First-principles data

formula  space group  case  method  remark  result  experiment
tetragonal CdP$_2$  -  Ag dopant on a Cd site  r2SCAN, against HSE06's band edges  -  acceptor ionization energy 0.47 eV; deepest defect level measured from the nearest band edge 0.47 eV; defect emission peak energy 1.57 eV; classical barrier for nonradiative carrier capture 5.96 eV  -
Pd2 Sr1 Zn9  I4$_1$/amd, #141  -  DFT (r2SCAN)  -  mean atomic volume 16.2 Å³ per atom  -
Cu4 Sc3 Si4  Immm, #71  -  DFT (r2SCAN)  -  mean atomic volume 14.9 Å³ per atom  -
Co7 Er3 Mn2  R$\bar{3}$m, #166  -  DFT (r2SCAN)  -  K$_0$ 126 GPa  -
Au1 Ca2 Si3  Fmmm, #69  -  DFT (r2SCAN)  -  E$_{form}$ -0.69 eV/atom  -
Sc2TeO6  P321  -  G0W0@r2SCAN  -  computed E$_g$ (G0W0) 5.80 eV  -
Ir1 Mn1 Y1  Imma, #74  -  r2SCAN+rVV10  -  K$_0$ 131 GPa  -
Al3 Ta1 Zr4(210) surface  I4/mcm, #140  -  DFT (r2SCAN)  -  specific surface energy 1.94 J/m2  -
Ca3GaN3  P63/m  -  DFT (r2SCAN)  -  theoretical density 3.44 g/cc; decomposition energy ΔE$_d$ (compound minus competing phases) -8 meV atom⁻¹; cohesive energy 4.32 eV/atom  -
La3 Nd2 Sn4  P2$_1$/c, #14  -  r2SCAN+rVV10  4f moments left out; the magnetic order is undecided  magnetic moment 0.07 Bohr magnetons per atom  -
Bi24 O41 V2  P222, #16  In dopant on a vanadium site  r2SCAN, against HSE06's band edges  -  deepest defect level measured from the nearest band edge 0.49 eV; defect emission peak energy 1.68 eV; classical barrier for nonradiative carrier capture 1.13 eV  -
TaVW  P4/nmm  (102) surface  DFT (r2SCAN)  -  specific surface energy 2.91 J/m2  -
Au2 In2 Mg1  Pmmn, #59  -  DFT (r2SCAN)  -  theoretical density 10.14 g/cc; decomposition energy ΔE$_d$ (compound minus competing phases) 19 meV atom⁻¹; cohesive energy 3.08 eV/atom; density of states at the Fermi level 0.27 per eV per atom  -
Ca2ZnN2  I4/mmm  -  DFT (r2SCAN)  -  magnetic moment 0.00 Bohr magnetons per atom  -
Nb3Ir5  Cmmm  (111) surface  DFT (r2SCAN)  -  specific surface energy 2.82 J/m2  -
Rh2In  Pnma  -  DFT (r2SCAN)  -  mean atomic volume 15.6 Å³ per atom  -
Bi1 Sc1 Te3  R3m, #160  -  hybrid DFT (HSE06)  -  computed E$_g$^dir 1.55 eV; computed band gap in the presence of spin-orbit coupling 0.15 eV; theoretical density 6.42 g/cc; decomposition energy ΔE$_d$ (compound minus competing phases) 27 meV atom⁻¹  -
Au3 In4 K1  Pnma, #62  -  DFT (r2SCAN)  -  K$_0$ 40 GPa  -
Ca2Cu3  Cmce  -  DFT (r2SCAN)  -  theoretical density 4.54 g/cc; decomposition energy ΔE$_d$ (compound minus competing phases) 10 meV atom⁻¹; cohesive energy 3.27 eV/atom; density of states at the Fermi level 0.48 per eV per atom  -
Lu2In  P63/mmc  (10-12) surface  r2SCAN+rVV10  -  work function φ 3.70 eV  -
Al1 I6 Sb1(001) surface  C2/m, #12  -  r2SCAN+rVV10  -  specific surface energy 0.12 J/m2  -
chalcopyrite AgGaSe2  I-42d  -  r2SCAN+rVV10  -  shear modulus G 15 GPa; Young modulus 41 GPa  -
monoclinic ZnP$_2$  -  -  r2SCAN+rVV10  -  magnetic moment 0.00 Bohr magnetons per atom  -
ordered Ta$_{0.5}$Nb$_{0.5}$C  R$\bar{3}$m, #166  -  DFT-PBEsol  -  magnetic moment 0.00 Bohr magnetons per atom  -
La1 P1 S1  Pnma, #62  start: r²SCAN  GW (G0W0@r2SCAN)  -  computed VBM–CBM gap 0.94 eV  -
Ba8 K2 O10  P1, #1  -  r2SCAN+rVV10  -  magnetic moment 0.00 Bohr magnetons per atom  -
Ge7 Mg16 N32 Si8 Ti1  Cm, #8  -  r2SCANh  -  computed band gap in the presence of spin-orbit coupling 3.99 eV; theoretical density 3.79 g/cc; decomposition energy ΔE$_d$ (compound minus competing phases) 62 meV atom⁻¹  -
As2 Bi4 S3  P$\bar{3}$m1, #164  H at an interstitial site  a hydrogen-like model (on r2SCAN+rVV10's band mass)  a hydrogen-like estimate  deepest defect level measured from the nearest band edge 0.00 eV; donor transition level below the conduction band minimum 0.00 eV  -
Hf2 N3 Sr1  P$\bar{3}$m1, #164  -  DFT (r2SCAN)  -  K$_0$ 196 GPa  -
chalcopyrite CuAlS2  I-42d  -  hybrid DFT (HSE06)  -  computed E$_g$^dir 3.17 eV  band gap 3.49 eV (chalcopyrite, 300 K, direct, electroreflectance)
α-RbN$_3$  -  -  DFT (r2SCAN)  -  shear modulus G 10 GPa; Young modulus 27 GPa  -
Co1 Ho1 Ni1  Imma, #74  -  DFT (r2SCAN)  -  K$_0$ 121 GPa  -